Computed values

orthorhombic Ag2 As1 S3 (space group Imm2) by HSEsol (remark: doubtful: it relaxed to a cell whose proportions differ from the given one's by over 8%) → mean atomic volume 22.0 A^3/atom
trigonal Se6 V1 Zr2 (space group P-31m) by HSE12s (remark: doubtful: the run may have ended in a false, metastable or unconverged electronic or spin state) → theoretical E_g 0.00 eV
LaAuO2 (space group R-3m) by WC → theoretical E_g 2.50 eV
rhombohedral Ga1 Ge3 H12 N1 (space group R3m) by r2SCAN+D3(BJ) (remark: without LO-TO splitting) → highest optical phonon frequency at Γ 2208 cm-1
tetragonal Ag1 Mg1 Sn2 Sr1 (space group I-4m2), -1.5% uniaxial strain along [001] by HSE03 → mean atomic volume 26.6 A^3/atom
monoclinic As1 S2 Sc3 Se4 (space group Cm) by rVV10 → mean atomic volume 23.4 A^3/atom
rhombohedral Ni1 O3 Zr1 (space group R-3) by PBEsol → Debye temperature from elastic wave velocities 479.9 K
orthorhombic Al3 In1 P3 Sb1 (space group Pmm2) by HSE06 (remark: without LO-TO splitting) → highest optical phonon frequency at Γ 434 cm-1